Calculated properties

With DFT-PBEsol, we obtain for SrMg2Cu [Cmcm] a formation energy of -0.10 eV atom⁻¹. Calculations on Nb5 Ta2 V5 [No. 13] (m/n superlattice, m = 2, n = 2) with PET-OMat-S (machine-learned potential) yield a formation energy of 0.05 eV atom⁻¹. With DFT-PBEsol, we obtain for Ba1 Ga1 Ge1 Pt1 Sn1 [No. 39] (m/n superlattice, m = 1, n = 1) a formation energy of -0.71 eV atom⁻¹. Calculations on AlSiP [P3m1] with PET-MAD-S 1.6 (machine-learned potential) yield a formation energy of -0.43 eV atom⁻¹. With DFT-PBEsol, we obtain for Al5 Co3 Ge1 Ru3 [No. 65] (m/n superlattice, m = 2, n = 2) a formation energy of -0.56 eV atom⁻¹. Calculations on Co2 Cu1 Sn1 [No. 123] with BLYP (remark: doubtful: it includes the strain energy of another functional's geometry) yield a formation energy of 0.40 eV atom⁻¹. With rMS-RPBEl, we obtain for Hf2WAl2Ga [C2/m] a formation energy of -0.36 eV atom⁻¹. With SevenNet-l3i5 (machine-learned potential), we obtain for ordered Hf1.5Zr1.5N [No. 155] (m/n superlattice, m = 1, n = 1) a formation energy of -0.99 eV atom⁻¹. With rev-vdW-DF2, we obtain for Pt3Mg2In [P4/mmm] (remark: doubtful: it includes the strain energy of another functional's geometry) a formation energy of -0.70 eV atom⁻¹. With DFT-HSE06, we obtain for cubic perovskite YAlO3 a formation energy of -3.40 eV atom⁻¹. As measured, YAlO3 (perovskite, Pnma) has a formation enthalpy of -1813.4 kJ/mol (298 K). Calculations on Ag1 Cd1 La1 P2 [No. 156] with DFT-r2SCAN yield a formation energy of -0.83 eV atom⁻¹. With PET-OMat-S (machine-learned potential), we obtain for TiS2 [I-42d] a formation energy of -1.06 eV atom⁻¹. As measured, TiS2 (hexagonal, P-3m1) has a formation enthalpy of -407.1 kJ/mol (298 K).